Computed values

r²SCAN gives Re replacing Zn (Re_Zn) in cubic ZnS a Bader charge of the Re atom in charge state +3 of 1.40 e, a Bader charge of the Re atom in charge state +2 of 1.26 e, a Bader charge of the Re atom in charge state +1 of 1.09 e and a Bader charge of the Re atom in charge state 0 of 0.89 e.